When KBBF (KBe2BO3F2) in R32 (-2.25% biaxial strain in the (0001) plane) is calculated with LDA, the electron effective mass m* is 0.59 m_e.